{"formula": "LiO₄I", "case": "free-standing 2D crystal", "xc": "LAK", "ionization potential [eV]": 9.0}
{"formula": "WO₂", "case": "free-standing 2D crystal", "xc": "GGA-PBE", "ionization potential [eV]": 6.7}
{"formula": "GeSc2Se4", "case": "sheet", "xc": "r²SCAN", "remark": "doubtful", "ionization potential [eV]": 5.2}
{"formula": "Sb2Te3", "case": "sheet, +1.5% biaxial strain in its plane", "xc": "PBE+D3(BJ)", "ionization potential [eV]": 5.0}
{"formula": "ordered InSe₀.₇₅S₀.₂₅", "case": "free-standing 2D crystal, in-plane strain: +2.4%, biaxial", "xc": "r²SCAN", "remark": "doubtful", "ionization potential [eV]": 6.1}
{"formula": "SnO", "case": "free-standing 2D crystal, in-plane strain: -1.2%, biaxial", "xc": "WC", "ionization potential [eV]": 5.4}
{"formula": "HfZrAs₂I₂", "case": "free-standing 2D crystal", "xc": "GGA-PBE", "remark": "doubtful", "ionization potential [eV]": 4.5}
{"formula": "AsSbSTe₂", "case": "free-standing 2D crystal, in-plane strain: -2%, biaxial", "xc": "GGA-PBE", "ionization potential [eV]": 4.7}
{"formula": "InGaS2", "case": "sheet", "xc": "LDA", "remark": "doubtful", "ionization potential [eV]": 6.7}
{"formula": "YCl₃", "case": "free-standing 2D crystal", "xc": "r²SCAN", "ionization potential [eV]": 8.8}
{"formula": "Bi₂SbAsSe₃Te₃", "case": "free-standing 2D crystal", "xc": "GGA-PBEsol", "remark": "doubtful", "ionization potential [eV]": 5.5}
{"formula": "AgCrP₂Se₆", "case": "free-standing 2D crystal, +2.4% in-plane uniaxial strain perpendicular to the shortest lattice vector", "xc": "HSE", "ionization potential [eV]": 6.1}
{"formula": "SnS₂", "case": "free-standing 2D crystal, uniaxial Δa/a_0 = +4%, with a the shortest lattice vector", "xc": "GGA-PBE", "ionization potential [eV]": 6.9}
{"formula": "In₃GaSe₃S", "case": "free-standing 2D crystal", "xc": "r²SCAN", "remark": "doubtful", "ionization potential [eV]": 6.3}
{"formula": "GeBiScTe₄", "case": "free-standing 2D crystal", "xc": "LDA", "remark": "doubtful", "ionization potential [eV]": 5.8}
{"formula": "Zr3S2Se4", "case": "sheet", "xc": "LDA", "ionization potential [eV]": 5.8}